First-principles data

amorphous HfO2 on amorphous InGaZn4O7, mean line of the regular Hf atoms inside the amorphous HfO2 in a stack | PBEsol on HSE06 geometries (remark: one small model of the interface; the frozen core made Hf's shifts 21% too large in test molecules) | σ(ΔEB) over atoms for Hf 4f (initial state): 0.26 eV
a-HfO₂-coated a-In₃GaZn₂O₈, mean line of the regular Hf atoms inside the amorphous HfO2 in a stack | PBEsol on HSE06 geometries (remark: one small model of the interface; the frozen core made Hf's shifts 21% too large in test molecules) | σ(ΔEB) over atoms for Hf 4f (initial state): 0.27 eV
orthorhombic Hf₀.₅Zr₀.₅O₂(100)/amorphous Al₂O₃ stack, mean line of the regular Hf atoms inside the orthorhombic Hf0.5Zr0.5O2 in a stack | PBEsol on HSE06 geometries (remark: one small model of the interface; the alloy is an ordered stand-in; the frozen core made Hf's shifts 21% too large in test molecules) | σ(ΔEB) over atoms for Hf 4f (initial state): 0.09 eV
amorphous HfO₂ sandwiched between TiN(001) electrodes with 5.2 additional O atoms/nm², mean line of the regular Hf atoms 3 to 5.5 Å from the metal in the amorphous HfO2 in a stack | PBEsol on r2SCAN geometries (remark: one small model of the interface; the stack has a lower, rebuilt form; the frozen core made Hf's shifts 21% too large in test molecules) | σ(ΔEB) over atoms for Hf 4f (initial state): 0.24 eV
monoclinic HfO2(001) between TaC(001) electrodes, mean line of the regular Hf atoms 3 to 5.5 Å from the metal in the monoclinic HfO2(001) in a stack | PBEsol on r2SCAN geometries (remark: one small model of the interface; the frozen core made Hf's shifts 21% too large in test molecules) | σ(ΔEB) over atoms for Hf 4f (initial state): 0.35 eV
a-HfO₂-coated a-SiO₂, mean line of the regular Hf atoms inside the amorphous HfO2 in a stack | PBEsol on HSE06 geometries (remark: one small model of the interface; the frozen core made Hf's shifts 21% too large in test molecules) | σ(ΔEB) over atoms for Hf 4f (initial state): 0.26 eV